Calculated properties

r²SCAN+U gives Cs$_2$TlNpCl$_6$ (Pmmn) a net moment of 0.40 μB per atom.

DFT (r2SCAN) predicts that Zr8C5N3 (R-3m) has an interband ε2 (3 eV) of 9.2 and an interband ε2 (5 eV) of 10.

DFT (r2SCAN) gives RaMg$_3$Pb$_2$ (C2/m) a states at Fermi level with spin-orbit coupling of 0.34 per eV per atom.

DFT (r2SCAN) gives NbWIrPt (Pmmm) a plasma frequency of 6.57 eV, a rms Fermi velocity of 7.66 ×10⁵ m/s, a resistivity times mean free path of 9.13 ×10⁻¹⁶ Ω m², a lowest plasma frequency of 6.35 eV, a highest plasma frequency of 6.68 eV and a resistivity times mean free path along best axis of 8.75 ×10⁻¹⁶ Ω m².

DFT (r2SCAN) predicts that CaPt$_4$Zn$_4$ (P4$_2$/nmc) has a field gradient Vzz (Ca) of 2.52 ×10²¹ V/m², a field gradient's asymmetry (Ca) of 0.00, a quadrupole coupling size (Ca) of 2.49 MHz, a highest NQR line (Ca) of 0.533 MHz, a field gradient Vzz (Zn) of -8.46 ×10²¹ V/m² and a field gradient's asymmetry (Zn) of 0.69.

hybrid DFT (HSE06) gives C$_{16}$H$_{15}$NO$_3$S$_2$ (P$\bar{1}$) a calculated least direct gap of 3.35 eV and a calculated band gap with spin-orbit coupling of 3.35 eV.

r²SCAN+U predicts that Fe$_2$Ti$_3$Nb(PO$_4$)$_6$ (P1) has an energy of formation of -2.64 eV per atom.

DFT (r2SCAN) predicts that SrMg6Al2 (P4/mmm) has a bulk modulus of 40 GPa.

r²SCAN+rVV10 predicts that Po (Pm-3m) has an electrons per atom (filled shells, Po 6p) of 4.0 and a band centre from the Fermi level (filled shells, Po 6p) of -3.10 eV.

DFT (r2SCAN) gives CaPdAu$_2$ (R$\bar{3}$m) a permittivity at 633 nm (ε1) of -6.7 and a permittivity at 633 nm (ε2) of 15.

DFT (r2SCAN) gives CoRh$_{12}$Ir$_3$ (P4/mmm) a sizes of spin moments (with spin-orbit coupling, Co) of 2.20 μB.

DFT (r2SCAN) predicts that YMgAu$_4$ (C2/m) has a unscreened plasma energy of free electrons of 5.69 eV, a least unscreened plasma energy over polarisations of 5.35 eV, a lowest plasmon of 10.64 eV, a plasmonic quality −ε1/ε2 at 633 nm of 0.32, a sunlight absorbed by an opaque piece of 38 % and a daylight through a 10 nm film of 29 %.

r²SCAN+U predicts that BaMnFeF7 (P21/c) has a mean spins with what they induce (Mn) of 5 μB and a mean spins with what they induce (Fe) of 5 μB.

DFT (r2SCAN) gives LiErGe (P-62m) a shear modulus of 54.7 GPa, a Young's modulus of 129 GPa, a Poisson ratio of 0.18, a density of 6.93 g/cm³, a hydrostatic bulk modulus of 65.8 GPa and a universal anisotropy index of 0.23.

DFT (r2SCAN) predicts that Y$_4$CoPd$_3$ (P4/mmm) has a field gradient Vzz (Co) of 1.69 ×10²¹ V/m², a field gradient's asymmetry (Co) of 0.00, a quadrupole coupling size (Co) of 17.1 MHz and a highest NQR line (Co) of 3.67 MHz.

r²SCAN+rVV10 shifted to the HSE06 gap predicts that PdSe$_2$Cl$_6$ (C2/c) has a refractive index at 589 nm (at 28° from c) of 2.20, a refractive index at 589 nm (along b) of 2.37 and a refractive index at 589 nm (at 18° from a) of 2.48.